OFR2 predicts that ordered Sc0.75In0.25N (Cmmm) has a calculated widest DOS gap near the Fermi level EF of 0.840 eV and a calculated energy separation between the highest filled and lowest empty states of 0.840 eV.

HSE06 hybrid DFT predicts that a neutral W vacancy in NbWTe4 (P-3m1) (48-atom cell, from the pure elements) (remark: doubtful: it includes the strain energy of another functional's geometry) has an E_f of 2.96 eV.